Within r2SCAN, Sr2Pt4Ga3Sn (P-4m2) is found to have a lattice parameter along the a axis of 4.495 Å and a cell length c of 10.20 Å.